Calculated properties

Formula, Space group, Functional, Result
Ag₂TeSeS₂, Cc, r²SCAN, mean Bader basin volume (Ag) 21.8 Å³; mean Bader basin volume (Te) 24.6 Å³; mean Bader basin volume (Se) 27.8 Å³; mean Bader basin volume (S) 25.4 Å³
Ni₃FeGe, C2/c, r²SCAN, "electrons per atom (filled shells, Fe 3d) 6.6; band centre from the Fermi level (filled shells, Fe 3d) -3.62 eV; electrons per atom (filled shells, Ni 3d) 8.9; band centre from the Fermi level (filled shells, Ni 3d) -2.30 eV; electrons per atom (filled shells, Ge 4s) 1.5; band centre from the Fermi level (filled shells, Ge 4s) -10.23 eV"